Simulation summary

r2SCAN+rVV10 gives a surface Ta atom (bonded to H and 10 Ta, and to Si of the adsorbate; level with the adsorbate-free surface's top heavy atom) beside reacted SiH2I2 (split into SiH (on Ta), H (on Ta) and 2 × I (on Ta)) on Ta(110) (clean surface) (coverage 0.81 per nm²) (remark: other products may be lower) a bonded Ta–H distance of 1.99 Å, a min. Ta-Ta bond distance of 2.77 Å, a largest bonded Ta–Ta distance of 3.53 Å and a tantalum–silicon bond distance to the adsorbate of 2.56 Å.
r2SCAN predicts that the (B_Si + Si_N) complex in β-Si3N4 (space group P63/m) (on the N site with 3 Si neighbours at a mean 1.73 Å, net spin 0 μB at charge 0 and 1 μB at charge -1) (remark: the same atoms are lower as another defect; one charge is never the lowest (negative U); other motions may carry the capture; such barriers missed their lab check, and real ones can be far lower) has a ΔE_b for h⁺ capture (Marcus), initial charge state -1 of 1.05 eV.
r2SCAN+rVV10//rev-vdW-DF2 predicts that the elementary step cyclo[CH(CH2CH3)CH2CH2CH2CH2]* → cyclo[C(CH2CH3)CH2CH2CH2CH2]* + H* on the Al/Ru-terminated RuAl(110) surface (remark: the same calculation in rev-vdW-DF2 missed its lab check; the slab's lower magnetic state isn't used) has an intrinsic activation energy of the surface step, from the adsorbed reactant of 0.96 eV and a transition-state energy referenced to the vapor-phase reactant of -0.16 eV.
r2SCAN + T-matrix and Boltzmann transport predicts that the Si_i defect in cubic BN (space group F-43m) (charge +2, no free-carrier scattering) (remark: this method missed its lab check on dopants that give free carriers; the defect's scattering is probably a little low) has a defect density threshold for 10% suppression of κ_ph at T = 300 K of 1.8e+18 cm⁻³ and a defect density threshold for 50% suppression of κ_ph at T = 300 K of 2.6e+19 cm⁻³.
r2SCAN gives an O atom (bonded to 2 In and 1 Ga; 3.41 Å from the defect) at interstitial H (charge +1; as a hydroxyl; nearest metals In at 2.5 Å, In at 2.6 Å, In at 2.6 Å, In at 2.8 Å and In at 3.1 Å) in a-InGaZnO (In:Ga:Zn = 10:1:1) (remark: such values missed their lab check; a learned potential made the glass; includes a lasting rearrangement of the glass) a NQCC C_Q for ¹⁷O of 5.06 MHz and a quadrupolar asymmetry parameter η_Q of 0.88.
HSE06 on r2SCAN+rVV10 geometries predicts that a free-standing (010) film of 2 cation layers cut from polar orthorhombic (Pca21) HfO2 (polar axis c, with 2 H2O taken up on each face per 26 Å² cell) (remark: not checked against measurements) has a relative energy ΔE taking the bulk m-phase (P21/c) and isolated H2O at 0 K as zero of 23.3 meV per cation.
r2SCAN + transition-state theory predicts that H interstitial in 2:1:2 (In:Ga:Zn) amorphous In-Ga-Zn oxide (161-atom sample no. 5) (remark: a learned potential made the glass; the activation energy is too high, to judge by measurements) has a log10 of the defect diffusivity in cm²/s, charge +1, 100 °C of -20.2 and a log10 of the defect diffusivity in cm²/s, charge +1, 200 °C of -16.3.
DD-PBE0 on HSE06 geometries gives the (Al_Ga + Ca_Ga) complex in alpha-GaN (charge 0, spin 1/2, about C1 symmetry, nucleus: Ga with 4 N at 1.93 to 1.95 Å, 3.38 Å from the atom with the most spin) a nuclear quadrupole coupling constant (NQCC) of gallium-69 of -3.80 MHz and a local spin population from Voronoi analysis of -0.002 electrons.
RPBE gives a lone In ad-atom on Cu(110) (remark: the same calculation in r2SCAN+rVV10 missed its lab check on barriers) a hopping diffusion barrier E_hop along the lowest-barrier direction of 0.157 eV, an E_d (hopping, second easiest direction) of 0.506 eV and an energy barrier for the exchange mechanism with a surface atom of 0.273 eV.
PBEsol on rescaled r2SCAN geometries predicts that sulfur trapped by the nitrogen vacancy in cubic WN (space group Pm-3m) (S next to 4 W and 8 N) (remark: not checked against measurements; the lowest interstitial has a host atom off its site, which may take a high barrier to reach; in the undisturbed crystal it would dissolve less, bind to vacancies more strongly and perhaps move faster) has a vacancy trapping energy of interstitial sulfur neglecting zero-point energy (positive when trapping is favorable) of 3.49 eV and a S–vacancy binding energy (relative to interstitial S, positive for attraction, with r2SCAN ZPE correction) of 3.49 eV.
HISS gives an N-vacancy–F complex near the interface of h-BN on a single MoS2 layer (1.8 Å into the h-BN from interface 1) (remark: one site in one model; includes a wider rearrangement of the stack; not checked against measurements) a fluorine binding energy (positive when bound, relative to the free atom) for a charge-conserving reaction at q = +1 of 4.00 eV, a ΔE_b (positive if bound) vs. a free F atom, E_F = E_v of monolayer MoS2 of 6.00 eV and a binding energy relative to a free F atom, positive if bound, Fermi level at the gap center of 1L MoS2 of 4.93 eV.
rev-vdW-DF2 predicts that the reaction Cu(P(CH3)3)(Cp)* → Cu(P(CH3)3)* + (Cp)* on Al-terminated θ-CuAl2(001) precovered with 16.4 H per nm² (1.83 nm² cell) (remark: this method missed its lab check on clean surfaces' barriers; the saddle has no imaginary mode on a rigid slab; the surface itself rearranges; may include a further rebuilding of the surface) has a change in transition-state energy from the clean surface, with both energies relative to the gas of 1.12 eV.
harmonic transition-state theory on rev-vdW-DF2 gives the reaction Pt(CH3)F5* + H* → PtF5* + CH4* on the Pt(111) surface (remark: this method missed its lab check on barriers; the saddle is only one stage's, and another may be higher; DFT didn't follow the whole path) a 200 °C forward rate constant per site at unit coverages, log10(k/s⁻¹) of -6.5, a 300 °C forward rate constant per site at unit coverages, log10(k/s⁻¹) of -3.2, a 400 °C forward rate constant per site at unit coverages, log10(k/s⁻¹) of -0.9 and a log10 of the reverse rate constant in s⁻¹ at 300 °C, per site at unit coverages of -2.9.
TASK on r2SCAN geometries gives AlP (F-43m) at a substitutional Be doping level of 7.6×10²⁰ cm⁻³ (Al-site dopant fraction x = 3.12%) (periodic array of neutral dopants, at the undoped r2SCAN lattice, no spin-orbit coupling) (remark: the same calculation in HSE06 missed its lab check) a calculated carrier-induced bandgap shift at matched hole density (undoped host, uniform neutralising background) of 0.030 eV, a hole optical mass in the jellium-doped pure host at equal carrier density of 0.633 m_e and an unscreened ħω_p (undoped host, same hole concentration in jellium) of 1.29 eV.
RPBE predicts that the Sb_Si substitutional defect at the (103) symmetric [010]-tilt grain boundary in C11b MoSi2 (one solute atom per 0.99 nm²) (remark: not checked against measurements) has a min E_seg vs. substitutional solute in bulk MoSi2 (E_seg < 0: segregation favored) of -0.09 eV.
HSE06 on r2SCAN geometries predicts that an Ni atom inserted into amorphous ZrSiO4 (charge +2, Fermi level at mid-gap, mean over cells' lowest sites) (remark: not checked against measurements; a learned potential made the glass) has an E_sol vs. isolated Ni atom of -4.21 eV.